DFT results

With DFT-r2SCAN, we obtain for rhombohedral Sc₄Pd₃Ga (No. 166) a bulk resistivity times mean free path along the axis where the product is largest of 16.8 ×10⁻¹⁶ Ω m².